Simulation summary

crystal; case; theory; remark; E_frag (3 + 2 atoms, fragments adsorbed) [eV]
Fe_5 cluster supported on a WSe2 monolayer; lowest form found, unreacted with the surface; r²SCAN+rVV10; "this method missed its lab check; rests on an intact structure that is metastable against reacting with the surface"; 3.35
a 5-atom Pd cluster on α-cristobalite SiO2(101) with 4.9 single silanols per nm²; lowest form found, unreacted with the surface; rev-vdW-DF2; "the same calculation in r2SCAN+rVV10 missed its lab check; may include a change of the surface itself; rests on an intact structure that is metastable against reacting with the surface; a cluster changed between flat and heaped in this method; the flat form isn't level"; 2.51
a 5-atom W cluster on Ti(0001); lowest form found, unreacted with the surface; r²SCAN+rVV10; "this method missed its lab check; rests on an intact structure that is metastable against reacting with the surface; the slab's magnetism may be an artefact"; 1.70
a 5-atom Ru cluster on monolayer MoS2; lowest form found, unreacted with the surface; rev-vdW-DF2; "the same calculation in r2SCAN+rVV10 missed its lab check; rests on an intact structure that is metastable against reacting with the surface"; 2.46
Ir5 cluster on Cu(100); lowest form found, unreacted with the surface; RPBE; "the same calculation in r2SCAN+rVV10 missed its lab check; a larger cell may hold a lower, longer shape; rests on an intact structure that is metastable against reacting with the surface"; 1.30
Co_5 cluster supported on a WS2 monolayer; lowest form found, unreacted with the surface; DFT (PBEsol); "the same calculation in r2SCAN+rVV10 missed its lab check; rests on an intact structure that is metastable against reacting with the surface"; 0.70
a 5-atom Co cluster on bare RuO2(110); lowest form found, unreacted with the surface; DFT (PBEsol); "the same calculation in r2SCAN+rVV10 missed its lab check; rests on an intact structure that is metastable against reacting with the surface; the slab's magnetism may be an artefact"; 1.70
Ru_5 on fully CH3-terminated Si(111) (one CH3 on each top Si atom); lowest form found, unreacted with the surface; DFT (PBEsol); "the same calculation in r2SCAN+rVV10 missed its lab check; a much lower form may have been missed; rests on an intact structure that is metastable against reacting with the surface"; 6.92